Within MACE-MPA-0 (machine-learned potential), SrCaSn<sub>2</sub>O<sub>6</sub> (space group Pmma, no. 51) (33% unlike-species pairs, Pmma ordering) is found to have a V/N of 13.4 Å³ per atom.
Within GGA-PBEsol, HgCd<sub>3</sub>S<sub>2</sub>Se<sub>2</sub> (space group P3m1, no. 156) (+3% biaxial strain parallel to (0001), zero out-of-plane strain) is found to have a lowest ω<sub>opt</sub>(Γ) (< 0 if imaginary) of 24.32 cm^-1.
Within PET-OMat-S (machine-learned potential), Nb<sub>3</sub>VC<sub>2</sub>N<sub>2</sub> (space group Cm, no. 8) is found to have a VRH shear modulus G of 165.9 GPa, a Young's modulus (Voigt–Reuss–Hill average) of 419.2 GPa, a VRH Poisson's ratio of 0.263, a longitudinal wave speed c<sub>L</sub> in a polycrystal of 8.413 km s⁻¹, a v<sub>t</sub> (polycrystal) of 4.770 km s⁻¹ and a θ<sub>D</sub> from elastic constants of 712.9 K.
TaNbP<sub>2</sub> (space group C2, no. 5) was studied in GGA-PBE, where its ΔE<sub>f</sub> equals -1.00 eV atom⁻¹.
Within GGA-PBE, ScAuGa (space group P6<sub>3</sub>mc, no. 186) is found to have a V/N of 18.7 Å³ per atom.
Cu<sub>2</sub>CdGeTe<sub>4</sub> (space group I-4, no. 82) was studied in GGA-PBE, where its unit-cell edge length a equals 6.184 Å, its c-axis length equals 12.40 Å, its density equals 5.759 g/cm³, its mean distance to the closest neighbouring atom equals 2.633 Å, its shortest bond length from Ge to its first coordination sphere equals 2.697 Å and its distance from Ge to its farthest first-shell neighbor equals 2.697 Å. As measured, Cu2CdGeTe4 (stannite, I-42m) has a density of 6.12 g/cm³ (300 K, X-ray).
Mg4SiGe (space group P4/mmm) was studied in GGA-PBE, where its bulk modulus B equals 53 GPa.
YGe<sub>3</sub> (space group Cmcm, no. 63) was studied in r²SCAN, where its V/N equals 20.7 Å³ per atom.